Computed values

interstitial H near the interface of SiO2 on the polar faces of GaN, 4.8 Å into the GaN from interface 2, the N face, (000-1), of GaN against SiO2, bonded to 1 N at charge +1, bonded to 3 Ga at charge -1 by HSE (remark: one site in one model) => M_tot (spin) for charge state -1 0.00 μB, minimum bond length at the H atom (H–Ga bond), charge state -1 1.776 Å, IAO partial charge on H (charge state -1) -0.24 e
interstitial O near the interface of amorphous Al2O3 on amorphous InGa3Zn2O8, 0.9 Å into the amorphous InGa3Zn2O8 from interface 2, bonded to 1 Al + 1 Ga + 1 O at charge +2, bonded to 1 Ga + 1 In + 1 Zn at charge -2 by HSE (remark: one site in one model; the defect moves or rebonds away from this site; its depth differs with its charge) => M_tot (spin) for charge state -2 0.00 μB, minimum bond length at the O atom (O–Ga bond), charge state -2 1.805 Å, IAO partial charge on O (charge state -2) -0.92 e
free-standing 1T-HfS₂ monolayer with an S interstitial inside the layer by HSE (remark: the same atoms are lower as another defect; such sites, shapes and spins missed their lab check) => total magnetic moment (spin only) in charge state 0 0.0 μB
interstitial H near the GeO₂/Ge(001) interface, 1.7 Å into the amorphous GeO2 from interface 1, bonded to 1 O at charge +1, bonded to 1 H at charge -1 by HSE (remark: one site in one model; the H stays a proton, with its electrons on the stack's own atoms) => M_tot (spin) for charge state 0 1 μB, minimum bond length at the H atom (H–O bond), charge state 0 1.004 Å, IAO partial charge on H (charge state 0) 0.40 e, largest local magnetic moment by Hirshfeld analysis, on Ge, charge state 0 0.22 μB
Hf adsorbed on free-standing single-layer InSe by HSE (remark: the same atoms are lower as another defect; such sites, shapes and spins missed their lab check) => total magnetic moment (spin only) in charge state +2 0.0 μB, separation between the Hf atom and its closest neighbour, Se, for q = +2 2.52 Å, vertical height of Hf above the outermost atomic layer of the monolayer, charge state +2 0.76 Å, Bader charge on Hf (q = +2) 1.74 e, total magnetic moment (spin only) in charge state +1 1 μB, separation between the Hf atom and its closest neighbour, Se, for q = +1 2.56 Å
O vacancy with added S near the amorphous SiO₂/amorphous InGaZnO₄ interface (model 2), 0.5 Å into the amorphous InGaZnO4 from interface 1 by HSE (remark: one site in one model) => M_tot (spin) for charge state +2 0.00 μB, minimum bond length at the S atom (S–O bond), charge state +2 1.683 Å, IAO partial charge on S (charge state +2) 0.14 e
isolated lithium adatom on an unsupported 2H-MoTe₂ monolayer by HSE (remark: may be a broken-symmetry spin state; such sites, shapes and spins missed their lab check) => total magnetic moment (spin only) in charge state 0 1 μB, total magnetic moment (spin only) in charge state -1 2 μB
near-interface N vacancy in SiO₂/Si₃N₄, 4.6 Å into the amorphous Si3N4 from interface 1, at a site bonded to 3 Si by HSE (remark: one site in one model) => M_tot (spin) for charge state -3 0.00 μB, shortest distance between Si atoms on opposite sides of the vacancy, charge state -3 2.17 Å
an O vacancy near the interface of monoclinic HfO2(001) on amorphous SiO2, 5.9 Å into the monoclinic HfO2 from interface 2, at a site bonded to 3 Hf by HSE (remark: one site in one model) => M_tot (spin) for charge state -2 0.00 μB, shortest distance between Hf atoms on opposite sides of the vacancy, charge state -2 3.02 Å
In_S point defect in suspended monolayer 2H-WS₂ by HSE (remark: such sites, shapes and spins missed their lab check) => total magnetic moment (spin only) in charge state -1 2 μB, separation between the In atom and its closest neighbour, W, for q = -1 3.27 Å, Bader charge on In (q = -1) 0.46 e
intralayer interstitial Ni_i in unsupported monolayer GaSe by HSE (remark: such sites, shapes and spins missed their lab check) => total magnetic moment (spin only) in charge state +1 1 μB, separation between the Ni atom and its closest neighbour, Se, for q = +1 2.49 Å, Bader charge on Ni (q = +1) 0.05 e, total magnetic moment (spin only) in charge state 0 0.0 μB, separation between the Ni atom and its closest neighbour, Se, for q = 0 2.42 Å, Bader charge on Ni (q = 0) -0.19 e
N dangling bond (backed by two Si) near the interface of nitrided SiO2 on Si0.75Ge0.25(110) strained to Si, 0.2 Å into the Si0.75Ge0.25 from interface 2 by HSE (remark: one site in one model) => M_tot (spin) for charge state -1 0.00 μB, minimum bond length at the N atom (N–Si bond), charge state -1 1.622 Å, IAO partial charge on N (charge state -1) -1.18 e
S vacancy filled by CN in a freestanding 2H-MoS₂ monolayer by HSE (remark: such sites, shapes and spins missed their lab check) => total magnetic moment (spin only) in charge state +1 0.0 μB, total magnetic moment (spin only) in charge state 0 1 μB, total magnetic moment (spin only) in charge state -1 2 μB
V_O–N complex near the a-Al₂O₃/a-In₃GaZn₂O₈ interface, 0.4 Å into the amorphous Al2O3 from interface 1 by HSE (remark: one site in one model) => M_tot (spin) for charge state -1 0.00 μB, minimum bond length at the N atom (N–Al bond), charge state -1 1.83 Å, IAO partial charge on N (charge state -1) -1.13 e
a Si dangling bond (backed by three C) with N in place of the Si near the interface of Al2O3 on 4H-SiC(0001), 0.9 Å into the 4H-SiC from interface 1, the Si face, (0001), of 4H-SiC against Al2O3 by HSE (remark: one site in one model) => M_tot (spin) for charge state -1 1 μB, minimum bond length at the N atom (N–C bond), charge state -1 1.502 Å, IAO partial charge on N (charge state -1) -0.30 e, largest local magnetic moment by Hirshfeld analysis, on N, charge state -1 0.54 μB
nitrogen vacancy near the Si₃N₄/Si(001) interface, 1.6 Å into the amorphous Si3N4 from interface 2, at a site bonded to 3 Si by HSE (remark: one site in one model) => M_tot (spin) for charge state 0 1 μB, shortest distance between Si atoms on opposite sides of the vacancy, charge state 0 2.54 Å, largest local magnetic moment by Hirshfeld analysis, on Si, charge state 0 0.51 μB